Calculated properties

2H-WS2 (P6_3/mmc, no. 194), C-N pair (C_S–N_S)
functional: HSE
binding energy (positive if they attract) (Fermi level at the valence band's top): 0.34 eV
binding energy (positive if they attract) (Fermi level at mid-gap): 0.33 eV
binding energy (positive if they attract) (between neutral defects): 0.34 eV

Nb3VSe6 (10-11) (P6_322, no. 182), top layer Se, then Nb, Se, Se, Nb, Se, Se, Nb, Se and V
functional: r²SCAN
work function: 4.79 eV

ZnFeF4 (Cmmm), (010) surface, ending in F over ZnFeF2
functional: r2SCAN+U
outer atoms move out from slab middle (F): -0.04 Å

Ni3Rh3S8 (R-3m, no. 166), dilute Si solute
functional: r²SCAN
remark: it replaces Rh
heat of solution at saturation: 0.10 eV
change of volume: 0.6 Å³ per solute atom

Sr4(CN2)N2 (101) (Pnma, no. 62), top layer Sr, then N, N (out of CN), Sr, C (out of CN) and 2 N, from the bulk band edges
functional: HSE
electron affinity: 0.41 eV

Mg4Ag3 (103) (I4/mmm, no. 139), top layer a half layer of Ag, then Mg, Mg, Ag and Ag
functional: r²SCAN
tensile surface stress averaged over directions: 1.3 N/m

CaF2 (Fm-3m), vacancy of Ca next to a vacancy of Ca
functional: r²SCAN
remark: the host may rearrange around v_Ca–v_Ca(0); the host may rearrange around v_Ca(0)
binding energy (positive if they attract) (v_Ca(0) + v_Ca(0) → v_Ca–v_Ca(0)): 1.17 eV

Cd4BeS5 (I-4), (100) surface, ending in S over Cd and Cd, from the bulk band edges
functional: HSE
electron affinity: 5.17 eV

BaAgP (10-12) (P6_3/mmc, no. 194), top layer AgP, then 2 Ba, from the bulk band edges
functional: r2SCAN+rVV10
electron affinity: 2.50 eV

BaGdCo2O5 (001) (P4/mmm, no. 123), top layer Co, then 2 O
functional: r²SCAN
work function: 4.66 eV

hexagonal MnNiGe (P63/mmc), (10-10) surface, ending in NiGe over 2 Mn
functional: r²SCAN
work function: 4.89 eV

YF3 (Pnma), Ag migration by the interstitial mechanism, orthorhombic, charge +1
functional: r²SCAN
migration barrier (along [0 1 0]): 0.60 eV
upper bound on the migration barrier (in all three dimensions): 1.16 eV

CsSbF4 (Pbam, no. 55), O-on-F substitution (O_F), 4h site at (0.16, 0.1, 0.5), under the most favorable growth conditions for the defect
functional: r2SCAN with HSE06 band edges
formation energy with Fermi level in mid gap: 0.91 eV

Bi8Te9 (R-3m, no. 166)
functional: r2SCAN+rVV10
states at Fermi level with spin-orbit coupling: 0.07 per eV per atom

ZnVCrO4 (I4_1/a, no. 88), random alloy
functional: r2SCAN+U
volume: 10.5 Å³ per atom

CuAlTe2 (I-42d), Eu on Cu's site, in the growth that favours it most
functional: r2SCAN+rVV10 with HSE06 band edges
remark: further charges may be stable
formation energy with Fermi level in mid gap: 2.66 eV